Calculated properties

Q: What does r2SCAN meta-GGA give for an O atom (bonded to 3 In and 1 Ga; 4.00 Å from the defect) at an O vacancy holding two H (charge +2; as one H on metal and a hydroxyl; the missing O was bonded to 3 In and 1 Zn; nearest metals In at 2.0 Å, Zn at 2.1 Å, In at 2.3 Å, In at 2.7 Å and Ga at 3.1 Å) in amorphous In-Ga-Zn-O (In:Ga:Zn = 4:2:3) (remark: not checked against measurements; a learned potential made the glass; without the cell's charged background, about 0.2 eV higher per unit of positive charge; with the core hole its sign may differ)?
A: The initial-state O 1s binding-energy shift (relative to its element's mean in the defect-free film) is 0.34 eV and the initial-state O 1s binding-energy shift (relative to the same atom without the defect) is 0.49 eV.

Q: What does ωB97M-V/SMD//B3LYP-D4 give for the intermediate in the aqueous cleavage of the Si-O bond of Si(OH)2(O⁻)-OSiH3 (a cluster model of SiO2 in an alkali) by HF (3 further explicit waters, etchant at 1 mol/L, associative path; at this point: adduct)?
A: The Si-O Wiberg bond order (bond to the leaving group) is 0.54, the intrinsic atomic orbital charge on the central Si is 1.90 e, the intrinsic atomic orbital charge on the leaving O is -1.02 e and the Si-F Wiberg bond order (new bond) is 0.46.

Q: What does r2SCAN meta-GGA give for Au on Ge's site in diamond-cubic Ge in Fd-3m (net spin 0 μB at charge -1 and 1 μB at charge -2) (remark: the spin is unsure; one charge would lose its carrier to a band; such values missed their lab check)?
A: The emission width at 0 K (hole capture at charge -2) is 0.05 eV.

Q: What does TASK on r2SCAN geometries give for bulk SiGe (F-43m) in which 3.7% of the silicon sites are occupied by phosphorus (impurity density 8.7×10²⁰ cm⁻³) (ordered alloy, periodic array of neutral dopants, at the undoped r2SCAN lattice, no spin-orbit coupling) (remark: not checked against measurements)?
A: The Fermi level above the conduction band edge (undoped host with as many electrons in jellium) is 0.263 eV.

Task: estimate the r2SCAN+rVV10 result for an otherwise bare NiSi(010) slab (Pnma, with b the smallest lattice parameter) carrying 10.6 H adatoms per nm² (1.13 nm² cell) (remark: a rebuilt layer, which a real surface needn't reach; the starting surface has a lower form).
Answer: mean Bader charge before the modification (surface Si bonded to 1 H of the added atoms) 0.29 e, mean Bader charge after the modification (surface Si bonded to 1 H of the added atoms) 1.12 e, mean length of the intact back bonds to Ni, Si before the modification (surface Si bonded to 1 H of the added atoms) 2.365 Å and mean length of the intact back bonds to Ni, Si after the modification (surface Si bonded to 1 H of the added atoms) 2.339 Å

Q: What does r2SCAN+rVV10 give for a surface O atom (bonded to H and 2 Al, and to Ti of the adsorbate; 0.1 Å above the adsorbate-free surface's top heavy atom; one of 2 alike) beside the adsorbed product of the step O-H* + Ti(OiPr)4 → O-Ti(OiPr)3* + iPrOH on hydroxylated (0001) surface of α-Al2O3 with a bridging OH density of 15.3 nm⁻² (coverage 0.73 per nm²) (remark: the product may have lower forms)?
A: The bond length O-H is 0.97 Å, the shortest bond length O-Al is 1.87 Å, the longest bond length O-Al is 2.04 Å and the bond length O-Ti (to the adsorbate) is 2.25 Å.

Q: What does r2SCAN+rVV10 give for cubic rocksalt (B1) AlN doped with germanium on 12.5% of the cation sites, charge-balanced by vacancies on 4.17% of the cation sites (stress-free, one quasi-random Al40Ge6N48 cell)?
A: The volume per cation site is 16.61 Å³.

Task: estimate the HSE06 hybrid DFT result for Li on Zn's site next to N on O's site in InGaZnO4 in P2/m (Ga and Zn ordered in rows, charge +3, spin 1/2, on the O site with 2 Ga and 2 Zn at a mean 1.99 Å, about C1 symmetry, nucleus: Zn with 4 O at 1.93 to 2.16 Å, 3.01 Å from the atom with the most spin).
Answer: quadrupole coupling eQVzz/h of ⁶⁷Zn 49.5 MHz, field-gradient asymmetry η 0.15, net spin on the atom (in its Voronoi cell) 0.002 electrons and net d spin on the atom (in its PAW sphere) 0.001 electrons

Q: What does DD-RSH-CAM give for a boron atom occupying an oxygen lattice site (B_O) in normal spinel MgAl2O4 (remark: an unsure finite-size correction; the host's gap may be too wide)?
A: The transition level above valence band (+5/+3) is 4.01 eV and the transition level below conduction band (+5/+3) is 5.23 eV.

Q: What does r2SCAN on r2SCAN+rVV10 geometries give for a free-standing (001) slab of polar orthorhombic (Pca21) ZrO2 with 4 cation layers (polar axis c, with 2 × (O replaced by 2 F) on each face per 27 Å² cell, faces named by its polarization as cut) (remark: not checked against measurements; the film left that phase as it relaxed, and what it became depends on the search)?
A: The excess energy per surface area (mean of both faces, relative to the crystal and free HF and H2O at 0 K) is -1.585 J/m², the energy relative to the bulk monoclinic (P21/c) phase and free HF and H2O at 0 K is -610.4 meV per cation and the vacuum level at the polarization's positive face minus that at its negative face is 0.00 eV.

Q: What does HSE06 on r2SCAN geometries give for an O atom (bonded to 1 In and 2 Ga; 2.44 Å from the defect) at an O vacancy holding one H (charge -1; as H on metal; the missing O was bonded to 1 In and 3 Ga; nearest metals In at 2.0 Å, Ga at 2.1 Å, Ga at 2.2 Å, Ga at 2.4 Å and Ga at 3.2 Å) in amorphous indium-gallium oxide (1:2 In:Ga) (remark: such values missed their lab check; a learned potential made the glass; metals trap two of the electrons, and in HSE06 such forms are almost never as stable as charge +1)?
A: The quadrupole coupling C_Q of ¹⁷O is 5.50 MHz.

Q: What does r2SCAN ΔSCF on r2SCAN+rVV10 geometries give for a Zn atom (bonded to 2 C, and to 2 Ru of the surface) of intact adsorbed ZnMe2 on bare (110) face of RuAl (coverage 1.00 per nm²) (remark: its lab check passed, but had no case like this; its calibration, in a metal, may not carry over; at best metastable, as a reacted form is lower)?
A: The core-level Zn 2p3/2 binding energy (from the Fermi level, calibrated to one measured line) is 1021.23 eV.

Task: estimate the optB88-vdW//rev-vdW-DF2 result for the reaction cyclo[C(CH2CH3)CH2CH2CHCH]* → EtCpH* + H* on Ni(111) (EtCpH: 1-ethylcyclopentadiene) (remark: the same calculation in rev-vdW-DF2 missed its lab check).
Answer: activation barrier from the adsorbed reactant 0.44 eV

Q: What does r2SCAN + SOC + Boltzmann transport with a constant mean free path give for Ta4AlC3 MAX phase (r2SCAN structure) (remark: not checked against measurements)?
A: The transverse orbital magnetoresistance Δρ/ρ (averaged over three axes, with field times mean free path at 100 T nm) is 3.7 %, the transverse orbital magnetoresistance Δρ/ρ (averaged over three axes, with field times mean free path at 1000 T nm) is 98 %, the longitudinal orbital magnetoresistance Δρ/ρ (averaged over three axes, with field times mean free path at 100 T nm) is 0.57 % and the longitudinal orbital magnetoresistance Δρ/ρ (averaged over three axes, with field times mean free path at 1000 T nm) is 9.1 %.

Q: What does r2SCAN meta-GGA give for a silver atom occupying a gallium lattice site (Ag_Ga) in β-Ga2O3 in C2/m (in its lowest form at each charge) (remark: the supercell may bias an open shell's anisotropy; not checked against measurements)?
A: The slope of the formation energy with tensile biaxial strain in the (001) plane (charge +1, Fermi level at the valence band top) is -70 meV/% and the slope of the formation energy with tensile strain under uniaxial stress along [100] (charge +1, Fermi level at the valence band top) is 18 meV/%.

Q: What does optB88-vdW//r2SCAN+rVV10 give for the reaction O-H* + MoCp2H2 → O-MoH(C5H5)2* + H2 (MoCp2H2 = bis(cyclopentadienyl)dihydridomolybdenum) at a full inhibitor layer of bis(dimethylamino)dimethylsilane (bound by SiMe2(NMe2)2 + H* → SiC4H12N* + C2H7N; 2.1 per nm²) on OH-terminated amorphous SiO2 (4.1 OH nm⁻²) (1.45 nm² cell) (remark: not checked against measurements; one patch of a glass that a learned potential made; the separated products may be too high; the slab has a lower form)?
A: The reaction energy (from the separated reactants to the separated products) is 0.19 eV.